Simulation summary

perovskite-phase BaTiO3 with 1 gallium substituted for titanium and 1 hydrogen interstitial for every 8 formula units, most favorable arrangement found, cell and ions relaxed, space group P1, referred to pseudo-cubic axes a ≤ b ≤ c by PBEsol (remark: the same calculation in r2SCAN+rVV10 missed its lab check; the cell is polar, so this may be a frozen ferroelectric's response) -> frequency of the a-polarised soft phonon 74 cm-1, soft-mode frequency along the b axis 212 cm-1, wavenumber of the soft transverse optical phonon polarised along c 145 cm-1, fractional soft-mode contribution to ε_ion along a 0.66, relative weight of the soft mode in the phonon part of the permittivity (E ∥ b) 0.20, fraction of the c-axis ionic permittivity due to the soft mode 0.10
amorphous ternary oxide containing gallium and zinc in a mole ratio of 2 to 1, O atom (bonded to 2 Ga at 1.79 to 1.82 Å), no defects, quench #7 by HSE06 on r2SCAN geometries (remark: such values missed their lab check; a learned potential made the glass) -> ¹⁷O quadrupolar coupling constant C_Q 5.02 MHz
reaction ScCp3* → ScCp2* + (Cp)* on Al/Sc-terminated Al3Sc(111) precovered with 6.9 CH3 per nm², slab cell with a surface area of 2.03 nm² by r2SCAN+rVV10//rev-vdW-DF2 (remark: the same calculation in rev-vdW-DF2 missed its lab check on clean surfaces' barriers; the surface itself rearranges; the layer rearranges into a higher form than its reference, and a lower one may exist; only an estimate, as no saddle converged) -> activation energy (Ea) relative to the adsorbed reactant state 0.88 eV
HCOOH/GaN(0001) with NH2 and NH3 on the top-layer Ga atoms in a 3:1 ratio, adsorbed without dissociation, 0.95/nm² by r2SCAN+rVV10 (remark: the slab has an unscreened polarization field; at best metastable, as a reacted form is lower in r2SCAN+rVV10) -> surface deformation energy 0.14 eV, adsorbate distortion energy 0.14 eV, interaction energy of adsorbate and substrate frozen in their adsorbed geometries -0.92 eV, non-local dispersion part of the adsorption energy -0.16 eV, zero-point energy change upon adsorption (ΔZPE) 0.01 eV, ω_max of the adsorbate (harmonic) 2999 cm-1